HSE run on SnTe3 (space group Cmcm) finished: calculated E_g = 0.00 eV
r²SCAN+rVV10 run on Au3 Te4 Zr1 (space group P-43m) finished: calculated E_g = 0.00 eV
GW (G0W0 from r²SCAN) run on Ag2 Cr2 O7 (space group P-1) finished: calculated E_g = 2.46 eV
HSE run on Ba2 Bi1 Mn1 S5 (space group Cmc2_1) finished: calculated E_g = 0.63 eV
HSE run on K1 O6 Pu1 Ti1 (space group P-31c) finished: calculated E_g = 3.10 eV
HSE run on F6 Lu1 Rb3 (space group C2/m) finished: calculated E_g = 8.03 eV
r²SCAN run on Ge2 Pd1 Y3 Zn3 (space group P-62m) finished: calculated E_g = 0.00 eV
GW (G0W0 from HSE06) run on HgCdSe2 (space group Cm) finished: calculated E_g = 0.85 eV
HSE run on CsNa2TlCl6 (space group R3) finished: calculated E_g = 3.39 eV
HSE run on Cs3 S11 Ta2 (space group P2_1/c) finished: calculated E_g = 2.66 eV
r²SCAN+U run on B1 Br12 Ce7 (space group R-3) finished: calculated E_g = 0.15 eV
HSE run on O6 Ra2 Sr1 Te1 (space group Fm-3m) finished: calculated E_g = 4.97 eV